DFT results

According to r2SCAN, Rb4Nb4SbO6(B2O5)3(BO3) (P1) has an energy of formation of -2.6 eV/atom.
According to RPBE, a (210) slab of TmRhGa (Pnma) has an adsorption energy of C by RPBE of 2.86 eV.
At the r2SCAN, against HSE06's band edges level, a substitutional N impurity at the O site (N$_\text{O}$) in magnesium aluminum oxide (MgAl$_{2}$O$_{4}$) (R3m) shows a defect's donor level, below the conduction-band bottom of 3.88 eV, a defect's acceptor level, above the valence-band top of 2.85 eV and a depth of N's deepest level of 2.42 eV.
According to r2SCAN+rVV10, GdBi6Ge5SbTe14 (Cm) has an energy of formation of -0.3 eV/atom.
At the r2SCAN level, Li$_{6}$InN$_{3}$ (P$\bar{1}$) shows a net moment of 0.0 μB/atom.
At the r2SCAN level, lithium hexafluoroantimonate(V) (LiSbF$_{6}$) (R$\bar{3}$) shows a volume of 13 Å³/atom.
At the r2SCAN+U level, NbV7F16 (Immm) shows a bulk modulus of 104 GPa.
At the r2SCAN level, La3Ga5HfO14 (P321) shows a shear modulus of 49 GPa and a Young's modulus of 131 GPa.
At the r2SCAN+rVV10 level, Sc$_{7}$GeS$_{5}$ (Cmcm) shows an energy of formation of -1.8 eV/atom.
According to HSE06, germanium oxide (GeO$_{2}$) (Fddd) has an energy of formation of -1.6 eV/atom. In experiments on GeO2 (phase not stated), the formation enthalpy is -580 kJ/mol (298 K).
At the r2SCAN level, InNb$_{3}$O$_{6}$ (P$\bar{6}$2m) shows an energy of formation of -2.3 eV/atom.
According to r2SCAN, Ni$_{2}$Al$_{2}$Ge (P3m1) has a net moment of 0.0 μB/atom.
According to r2SCAN+rVV10, ZrOSe (P4/nmm) has a density of 6.06 g/cm³, an energy above competing phases of 9 meV/atom and a cohesive energy of 6.52 eV/atom.
According to r2SCAN, La$_{2}$MgSi$_{2}$ (Immm) has a volume of 25 Å³/atom.
According to PBEsol, RbGaTe$_{2}$ (I$\bar{4}$2d) has an energy of formation of -0.6 eV/atom.
According to r2SCAN, a (211) slab of NbV$_{3}$C$_{2}$ (Imma) has a surface energy of 2.7 J/m2.
According to HSE06, KNdCuWO$_{6}$ (P2$_{1}$) (remark: 4f moments left out) has a net moment of 0.0 μB/atom.
According to r2SCAN, RbHfO$_{3}$ (Pm$\bar{3}$m) has a largest atomic moment of 0.34 μB, a magnetisation of 0.16 T, a size of the spin polarisation at Fermi level of 100 % and a lead of parallel spins over the best other order of 26 meV per magnetic atom.
At the r2SCAN+rVV10 level, Zn$_{2}$BeTe$_{3}$ (Cc) shows a volume of 26 Å³/atom.
At the HSE06 level, (H$_{3}$O)$_{2}$SnCl$_{6}$·8H$_{2}$O (P2$_{1}$/c) shows a calculated least direct gap of 4.75 eV and a calculated band gap with spin-orbit coupling of 4.65 eV.
According to r2SCAN, BaRh$_{8}$Ga$_{6}$Bi$_{2}$ (P4/nmm) has a net moment of 0.0 μB/atom.
According to r2SCAN, Ti2Ir2Au2Al (Amm2) has a shear modulus of 69 GPa and a Young's modulus of 185 GPa.
According to r2SCAN, Zr$_{4}$SiC$_{2}$N$_{3}$ (P3m1) has a density of 6.32 g/cm³, a cohesive energy of 7.06 eV/atom and a states at Fermi level of 0.204 per eV per atom.
At the r2SCAN level, CaCoO$_{2}$ (R$\bar{3}$m) shows a largest atomic moment of 2.59 μB, a magnetisation of 0.00 T and a lead of parallel spins over the best other order of -1 meV per magnetic atom.
At the RPBE level, a (10$\bar{1}$0) slab of PtGa (P6$_{3}$/mmc) shows an adsorption energy of OH by RPBE of 0.08 eV.
At the r2SCAN level, Ca$_{15}$OsO$_{16}$ (P4/mmm) shows a volume of 13 Å³/atom.
At the r2SCAN+rVV10 level, the (0001) surface of Cu3Sn4I (R-3m) shows a work function of 5.2 eV.
At the r2SCAN level, ZnMo$_{2}$O$_{4}$ (C2/c) shows a mean surface energy of the equilibrium shape of 1.20 J/m², a share of the equilibrium shape on its main form of face of 38 %, a flatness of the equilibrium shape of 1.34, an elongation of the equilibrium shape of 1.19, a sphericity of the equilibrium shape of 0.88 and a formation energy of a 5 nm particle of -1.582 eV per atom.
According to r2SCAN, a (010) slab of CaGaGeN$_{3}$ (Cc) has a surface energy of 1.5 J/m2.
At the r2SCAN level, W$_{2}$Co (P4$_{2}$/mnm) shows a bulk modulus of 283 GPa.
According to HSE06, WMoP2N2 (Pmc21) has a volume of 12 Å³/atom.
At the r2SCAN+rVV10 level, Cs$_{3}$HI$_{2}$ (Amm2) (remark: or more) shows a hole mass in the heaviest direction of 50 mₑ.